Calculated properties

Within HSE06 on r2SCAN geometries, an In atom (bonded to 6 O; 3.73 Å from the defect) at interstitial H (charge -1; as H on metal; nearest metals Zn at 1.6 Å, Zn at 1.7 Å, Ga at 3.1 Å, In at 3.3 Å and In at 3.3 Å) in amorphous In-Ga-Zn-O (In:Ga:Zn = 3:1:2) (remark: such values missed their lab check, which had only other elements; a learned potential made the glass; usually not the lowest form at this charge; the sign means little, as η is near 1) is found to have a quadrupole coupling C_Q of ¹¹⁵In of -161 MHz.

An In atom (bonded to 4 O at 2.03 to 2.09 Å) in reduced-density amorphous InGaZnO4 (ρ = 4.75 g cm⁻³) (defect-free, quenched sample 4) was studied in DFT-r2SCAN (remark: such values missed their lab check, which had only other elements; a learned potential made the glass), where its quadrupole coupling C_Q of ¹¹⁵In equals 170 MHz and its field-gradient asymmetry η equals 0.38.

An In atom (bonded to 5 O; 3.77 Å from the defect) at an O vacancy (charge +2; the missing O was bonded to 4 In and 1 Zn; nearest metals Zn at 2.2 Å, In at 2.5 Å, In at 2.6 Å, In at 2.7 Å and In at 2.8 Å) in non-crystalline In-Zn oxide of metal composition In:Zn = 5:1 was studied in DFT-r2SCAN (remark: such values missed their lab check, which had only other elements; a learned potential made the glass), where its quadrupole coupling C_Q of ¹¹⁵In equals -307 MHz and its field-gradient asymmetry η equals 0.84.

Within DFT-r2SCAN, an In atom (bonded to 5 O at 2.04 to 2.35 Å) in am-In2O3 (defect-free, quenched sample 1) (remark: such values missed their lab check, which had only other elements; a learned potential made the glass) is found to have a quadrupole coupling C_Q of ¹¹⁵In of 308 MHz and a field-gradient asymmetry η of 0.70.

An In atom (bonded to 5 O at 2.09 to 2.16 Å) in amorphous In-Ga-Zn-O (In:Ga:Zn = 4:1:1) (defect-free, quenched sample 1) was studied in HSE06 on r2SCAN geometries (remark: such values missed their lab check, which had only other elements; a learned potential made the glass), where its quadrupole coupling C_Q of ¹¹⁵In equals 186 MHz.

An In atom (bonded to 6 O; 3.54 Å from the defect) at interstitial H (charge -1; as H on metal; nearest metals Ga at 1.6 Å, Ga at 2.4 Å, Zn at 2.5 Å, Zn at 3.0 Å and In at 3.5 Å) in amorphous In-Ga-Zn-O (In:Ga:Zn = 2:2:1) was studied in HSE06 on r2SCAN geometries (remark: such values missed their lab check, which had only other elements; a learned potential made the glass; usually not the lowest form at this charge; includes a lasting rearrangement of the glass), where its quadrupole coupling C_Q of ¹¹⁵In equals 296 MHz.

Within LAK on r2SCAN geometries, an In atom (bonded to 4 O; to 5 O without the defect; 2.51 Å from the defect) at an O vacancy holding one H (charge +1; as H on metal; the missing O was bonded to 4 In; nearest metals In at 2.2 Å, In at 2.3 Å, In at 2.4 Å, In at 2.5 Å and In at 3.7 Å) in amorphous In-Ga oxide (In:Ga = 1:1) (remark: such values missed their lab check, which had only other elements; a learned potential made the glass) is found to have a quadrupole coupling C_Q of ¹¹⁵In of 365 MHz.

An In atom (bonded to 5 O; 3.83 Å from the defect) at an O vacancy (charge +2; the missing O was bonded to 2 In and 2 Zn; nearest metals In at 2.2 Å, In at 2.3 Å, Zn at 2.4 Å, Zn at 2.8 Å and Zn at 3.0 Å) in amorphous In-Ga-Zn oxide (In:Ga:Zn = 3:1:1) was studied in LAK on r2SCAN geometries (remark: such values missed their lab check, which had only other elements; a learned potential made the glass), where its quadrupole coupling C_Q of ¹¹⁵In equals 262 MHz.

An In atom (neighbours O at 2.16, 2.20, 2.24, 2.24 and 2.27 Å; H at 1.90 Å; nearest metal In at 3.27 Å; 1.9 Å from the defect) at an O vacancy holding two H (charge +2; as one H on metal and a hydroxyl; the missing O was bonded to 4 In; nearest metals In at 2.1 Å, In at 2.2 Å, In at 2.3 Å, In at 2.6 Å and In at 3.6 Å) in non-crystalline In-Ga oxide of metal composition In:Ga = 2:1 was studied in DFT-r2SCAN (remark: such values missed their lab check, which had only other elements; a learned potential made the glass), where its quadrupole coupling C_Q of ¹¹⁵In equals 77 MHz and its field-gradient asymmetry η equals 0.46.

Within LAK on r2SCAN geometries, an In atom (bonded to 5 O; to 6 O without the defect; 3.44 Å from the defect) at interstitial H (charge -1; as H on metal; nearest metals In at 1.9 Å, In at 2.0 Å, Ga at 3.0 Å, In at 3.1 Å and In at 3.4 Å) in non-crystalline In-Ga oxide of metal composition In:Ga = 3:1 (remark: such values missed their lab check, which had only other elements; a learned potential made the glass; usually not the lowest form at this charge; includes a lasting rearrangement of the glass) is found to have a quadrupole coupling C_Q of ¹¹⁵In of -293 MHz.

Within r2SCAN with semicore states, an In atom (bonded to 6 O at 2.09 to 2.31 Å) in amorphous In-Ga-Zn-O (In:Ga:Zn = 1:1:2) (defect-free, quenched sample 1) (remark: such values missed their lab check, which had only other elements; a learned potential made the glass; the sign means little, as η is near 1) is found to have a quadrupole coupling C_Q of ¹¹⁵In of 247 MHz.

An In atom (bonded to 4 O and 1 H; to 5 O without the defect; 2.17 Å from the defect) at an O vacancy holding one H (charge +1; as H on metal; the missing O was bonded to 3 In and 1 Zn; nearest metals Zn at 1.9 Å, In at 2.2 Å, In at 2.4 Å, In at 2.6 Å and In at 3.5 Å) in amorphous In-Ga-Zn-O (In:Ga:Zn = 2:1:1) was studied in HSE06 on r2SCAN geometries (remark: such values missed their lab check, which had only other elements; a learned potential made the glass), where its quadrupole coupling C_Q of ¹¹⁵In equals 422 MHz.